amorphous oxide of Ga and Zn in the atomic ratio 1:5, Zn atom (with a share of the trapped electrons; neighbours O at 1.96 and 2.00 Å; H at 2.09 Å; nearest metal Zn at 2.46 Å; 1.55 Å from the defect) at an O vacancy holding one H (charge -1; as H on metal; the missing O was bonded to 4 Zn; nearest metals Zn at 1.6 Å, Zn at 1.8 Å, Zn at 2.1 Å, Zn at 2.3 Å and Zn at 3.1 Å) | LAK on r2SCAN geometries (remark: such values missed their lab check; a learned potential made the glass; it may ionize in a larger cell; metals trap two of the electrons, and in HSE06 such forms are almost never as stable as charge +1) | quadrupole coupling C_Q of ⁶⁷Zn: 27.8 MHz | field-gradient asymmetry η: 0.51
amorphous InGaZnO_x (In/Ga/Zn molar ratio 2/3/1), Zn atom (bonded to 4 O at 1.94 to 2.12 Å), defect-free, quenched sample 3 | LAK on r2SCAN geometries (remark: such values missed their lab check; a learned potential made the glass) | quadrupole coupling C_Q of ⁶⁷Zn: 22.2 MHz
amorphous oxide of In and Zn in the atomic ratio 1:2, Zn atom (bonded to 4 O; 2.84 Å from the defect) at an O vacancy holding two H (charge +2; as one H on metal and a hydroxyl; the missing O was bonded to 2 In and 2 Zn; nearest metals Zn at 1.9 Å, In at 2.4 Å, Zn at 2.7 Å, In at 2.7 Å and Zn at 3.1 Å) | HSE06 on r2SCAN geometries (remark: such values missed their lab check; a learned potential made the glass) | quadrupole coupling C_Q of ⁶⁷Zn: 19.7 MHz
amorphous InGaZnO_x (In/Ga/Zn molar ratio 5/1/3), Zn atom (bonded to 4 O; 3.90 Å from the defect) at an O vacancy holding one H (charge +1; as H on metal; the missing O was bonded to 4 In; nearest metals In at 2.0 Å, In at 2.0 Å, In at 2.3 Å, In at 3.6 Å and In at 3.6 Å) | LAK on r2SCAN geometries (remark: such values missed their lab check; a learned potential made the glass) | quadrupole coupling C_Q of ⁶⁷Zn: 14.5 MHz
amorphous InGaZnO_x (In/Ga/Zn molar ratio 1/3/6), Zn atom (bonded to 5 O; 3.73 Å from the defect) at an O vacancy holding one H (charge -1; as H on metal; the missing O was bonded to 1 In, 1 Ga and 2 Zn; nearest metals Zn at 1.5 Å, Ga at 1.7 Å, Zn at 2.0 Å, In at 2.6 Å and Ga at 3.5 Å) | LAK on r2SCAN geometries (remark: such values missed their lab check; a learned potential made the glass; metals trap two of the electrons, and in HSE06 such forms are almost never as stable as charge +1; the sign means little, as η is near 1) | quadrupole coupling C_Q of ⁶⁷Zn: -5.4 MHz
a-InGaZnO4 (cooling rate 3 K/ps), Zn atom (bonded to 4 O at 1.91 to 2.07 Å), defect-free, quenched sample 6 | r2SCAN with semicore states (remark: such values missed their lab check; a learned potential made the glass) | quadrupole coupling C_Q of ⁶⁷Zn: -25.3 MHz
amorphous oxide of Ga and Zn in the atomic ratio 1:2, Zn atom (bonded to 3 O; to 4 O without the defect; 2.38 Å from the defect) at an O vacancy holding one H (charge +1; as H on metal; the missing O was bonded to 4 Zn; nearest metals Zn at 1.7 Å, Zn at 1.9 Å, Zn at 2.1 Å, Zn at 2.4 Å and Zn at 3.4 Å) | r²SCAN (remark: such values missed their lab check; a learned potential made the glass) | quadrupole coupling C_Q of ⁶⁷Zn: 46.6 MHz | field-gradient asymmetry η: 0.61
amorphous oxide of In and Zn in the atomic ratio 1:3, Zn atom (bonded to 4 O; 2.77 Å from the defect) at interstitial H (charge -1; as H on metal; nearest metals Zn at 1.6 Å, Zn at 1.7 Å, Zn at 2.8 Å, Zn at 3.1 Å and Zn at 3.2 Å) | LAK on r2SCAN geometries (remark: such values missed their lab check; a learned potential made the glass; usually not the lowest form at this charge; includes a lasting rearrangement of the glass) | quadrupole coupling C_Q of ⁶⁷Zn: 31.2 MHz
amorphous In-Ga-Zn oxide (In:Ga:Zn = 2:1:2), Zn atom (bonded to 3 O; to 4 O without the defect; 2.29 Å from the defect) at an O vacancy (charge 0; the missing O was bonded to 1 Ga and 3 Zn; nearest metals Zn at 1.2 Å, Ga at 1.9 Å, Zn at 2.3 Å, Zn at 2.6 Å and Zn at 3.6 Å) | r²SCAN (remark: such values missed their lab check; a learned potential made the glass) | quadrupole coupling C_Q of ⁶⁷Zn: 39.6 MHz | field-gradient asymmetry η: 0.52
amorphous In-Ga-Zn oxide (In:Ga:Zn = 1:2:1), Zn atom (bonded to 3 O; to 4 O without the defect; 3.84 Å from the defect) at an O vacancy (charge 0; the missing O was bonded to 1 In and 2 Ga; nearest metals Ga at 1.6 Å, Ga at 1.6 Å, In at 2.9 Å, Ga at 3.1 Å and Zn at 3.1 Å) | r²SCAN (remark: such values missed their lab check; a learned potential made the glass) | quadrupole coupling C_Q of ⁶⁷Zn: 50.7 MHz | field-gradient asymmetry η: 0.36
amorphous oxide of In and Zn in the atomic ratio 5:1, Zn atom (bonded to 5 O; 2.87 Å from the defect) at an O vacancy holding two H (charge 0; as two H on metals; the missing O was bonded to 3 In; nearest metals In at 2.0 Å, In at 2.3 Å, In at 2.5 Å, Zn at 2.9 Å and In at 3.4 Å) | r²SCAN (remark: such values missed their lab check; a learned potential made the glass) | quadrupole coupling C_Q of ⁶⁷Zn: 16.8 MHz | field-gradient asymmetry η: 0.71
amorphous oxide of In and Zn in the atomic ratio 1:5, Zn atom (bonded to 4 O; 3.71 Å from the defect) at an O vacancy (charge +2; the missing O was bonded to 4 Zn; nearest metals Zn at 1.7 Å, Zn at 2.4 Å, Zn at 2.7 Å, Zn at 2.9 Å and In at 3.1 Å) | r²SCAN (remark: such values missed their lab check; a learned potential made the glass; includes a lasting rearrangement of the glass) | quadrupole coupling C_Q of ⁶⁷Zn: 19.2 MHz | field-gradient asymmetry η: 0.51